First-principles data

crystal	symmetry	case	theory	remark	result
cubic Fr2PdBr6	No. 225	neutral francium monovacancy, cell size N_atoms = 36	r2SCAN+D3(BJ)-ATM	doubtful	total magnetic moment per cell 0.000 μB; max. atomic spin moment ms 0.000 μB
Fe5Co	P-3m1	-	GGA-PBEsol	-	length of lattice vector a 3.959 Å; lattice parameter c 4.853 Å; D_calc 8.525 g/cc; mean nearest-neighbour (NN) spacing 2.421 Å; shortest interatomic distance 2.420 Å
TlSe-type TlInTe2	-	(101) slab, 5.4 Å slab	LDA	-	CBM depth below vacuum 4.24 eV
monoclinic Rh6CoPt2	No. 12	-	GGA-PBEsol	-	near-Fermi-level density of states (DOS, window half-width ≈ 0.2 eV) 1.390 states/eV per atom; DOS spin polarization near EF 6.03 %; isotropic shear modulus μ (Hill approximation) 148.9 GPa; VRH Young's modulus 379.7 GPa; max. atomic spin moment ms 1.813 μB; Poisson's ratio from the Hill-averaged bulk and shear moduli 0.275
SrMgGe3	Cmcm	(001) surface, 8.1 Å film	r²SCAN	doubtful	electron work function 3.95 eV
orthorhombic ZrTiTa2Si8	No. 25	niobium dopant on a tantalum site (site 2 of 2), substituted fraction x = 1/8	GGA-PBEsol	-	near-Fermi-level density of states (DOS, window half-width ≈ 0.4 eV) 0.406 states/eV per atom
rhombohedral CoIr7Ge8	No. 146	-	r²SCAN	-	volume per atom 14.3 Å^3/atom
monoclinic Hf3PTe3	No. 11	(010) slab, 7.6 Å slab	r²SCAN	doubtful	near-Fermi-level density of states (DOS, window half-width ≈ 0.2 eV) 0.437 states/eV per atom
triclinic SrCuO4	No. 2	-	r²SCAN	-	ΔHf -1.29 eV per atom
rhombohedral In2Al3P3Sb2	No. 160	-	LDA	doubtful: it includes the strain energy of another functional's geometry	ΔHf -0.24 eV per atom
rhombohedral SrMgSe2	No. 166	(11-20) slab, 10.3 Å slab	PET-MAD-S 1.6 (machine-learned potential)	-	surface formation energy 0.75 J m-2
CaY2Au3	P4/mmm	(101) surface, 10.1 Å film	HSE06	-	near-Fermi-level density of states (DOS, window half-width ≈ 0.2 eV) 0.595 states/eV per atom
YScCr2O8	I-4m2	(100) surface, 10.4 Å film	LDA	-	near-Fermi-level density of states (DOS, window half-width ≈ 0.2 eV) 0.442 states/eV per atom; DOS spin polarization near EF 93.53 %; max. atomic spin moment ms 1.358 μB
cubic TaRuCoZn	No. 216	iron dopant on a ruthenium site, substituted fraction x = 1/8	r²SCAN	-	near-Fermi-level density of states (DOS, window half-width ≈ 0.4 eV) 0.239 states/eV per atom
Ca8Cu3Ni	Pm	-	BEEF-vdW	-	calculated energy gap 0.00 eV
orthorhombic perovskite CaZrO3	-	(001) slab, 5.6 Å slab	r²SCAN	-	surface formation energy 1.29 J m-2